When an InAuNiSn(010) slab (space group C2/m, #12) (8.3 Å thin film) is calculated with vdW-DF-cx (remark: doubtful: it includes the strain energy of another functional's geometry), the E_surf is 1.3 J/m2.
We ran DFT (PBEsol) on a La2PtAl(11-20) slab (space group R3m, #160) (9.1 Å thin film) and found that its E_surf is 1.2 J/m2.
We ran HSE06 hybrid DFT on an Ag2HgGeSe4(100) slab (space group I-42m, #121) (11.8 Å thin film) (remark: doubtful: it includes the strain energy of another functional's geometry) and found that its E_surf is 0.4 J/m2.
We ran MACE-MPA-0 (machine-learned potential) on a Ba3Cu2O5(010) slab (space group Immm, #71) (4.0 Å thin film) and found that its E_surf is 0.6 J/m2.
We ran DFT-LDA on a LiNbO3-type magnesium metastannate(11-20) slab (10.5 Å thin film) (remark: doubtful: it includes the strain energy of another functional's geometry) and found that its E_surf is 1.9 J/m2.
When an InGa3N3As(010) slab (space group Cm, #8) (5.2 Å thin film) is calculated with r2SCAN meta-GGA, the E_surf is 0.8 J/m2.
When a TiNb3C2P2(11-20) slab (space group P3m1, #156) (8.1 Å thin film) is calculated with vdW-DF-cx (remark: doubtful: it includes the strain energy of another functional's geometry), the E_surf is 3.0 J/m2.
When the (010) surface of SrPS4 (space group P-1) (12.7 Å film) is calculated with DFT (PBEsol), the E_surf is 0.2 J/m2.
We ran rev-vdW-DF2 on an In2Ga2N3As(11-20) slab (space group R3m, #160) (5.3 Å thin film) (remark: doubtful: it includes the strain energy of another functional's geometry) and found that its E_surf is 1.0 J/m2.
When an Y3Pd2Zn(10-10) slab (space group P-3m1, #164) (12.8 Å thin film) is calculated with r2SCAN+rVV10, the E_surf is 1.4 J/m2.
When an Y5CuIn4(110) slab (space group P4/mmm, #123) (7.4 Å thin film) is calculated with WC (remark: doubtful: it includes the strain energy of another functional's geometry), the E_surf is 1.1 J/m2.
We ran HSE06 hybrid DFT on an Au3Ag2In(001) slab (space group P2/m, #10) (19.2 Å thin film) (remark: doubtful: it includes the strain energy of another functional's geometry) and found that its E_surf is 0.7 J/m2.
We ran HSE12s on a PdNiGe(10-10) slab (space group P-62m, #189) (21.5 Å thin film) (remark: doubtful: it includes the strain energy of another functional's geometry) and found that its E_surf is 1.6 J/m2.
We ran HSE06 hybrid DFT on a Rh2B(001) slab (space group Pnnm, #58) (4.7 Å thin film) (remark: doubtful: it includes the strain energy of another functional's geometry) and found that its E_surf is 2.8 J/m2.
When a Pt2ZnGe2(11-20) slab (space group P-3m1, #164) (8.6 Å thin film) is calculated with r2SCAN meta-GGA, the E_surf is 0.8 J/m2.
When a TlO3Cl(11-20) slab (space group R3m, #160) (8.9 Å thin film) is calculated with HSE06 hybrid DFT, the E_surf is 0.1 J/m2.
When a TiAuAl(110) slab (space group I4mm, #107) (8.3 Å thin film) is calculated with r2SCAN+rVV10 (remark: doubtful: it includes the strain energy of another functional's geometry), the E_surf is 1.8 J/m2.
We ran r2SCAN meta-GGA on a Nb2RuAl3(10-10) slab (space group P63/mmc, #194) (8.9 Å thin film) and found that its E_surf is 1.9 J/m2.
We ran PET-MAD-S 1.6 (machine-learned potential) on an Ag2ClBr(010) slab (space group Fmm2, #42) (11.8 Å thin film) and found that its E_surf is 0.1 J/m2.
We ran PBEsol+SOC on a LaFe2Si(11-20) slab (space group R-3m, #166) (4.0 Å thin film) (remark: doubtful: it includes the strain energy of another functional's geometry) and found that its E_surf is 1.8 J/m2.
When a Rh3Cu4(110) slab (space group I4/mmm, #139) (7.5 Å thin film) is calculated with DFT (PBEsol), the E_surf is 2.3 J/m2.
We ran DFT (PBEsol) on a Mg2PtPd3(010) slab (space group Cmmm, #65) (18.2 Å thin film) and found that its E_surf is 1.5 J/m2.
When a KAgInCl6(100) slab (space group C2, #5) (3.5 Å thin film) is calculated with PET-OMAD-S (machine-learned potential), the E_surf is 0.1 J/m2.
When a PbBiO2F(001) slab (space group P21/m, #11) (14.4 Å thin film) is calculated with HSE06 hybrid DFT, the E_surf is 0.4 J/m2.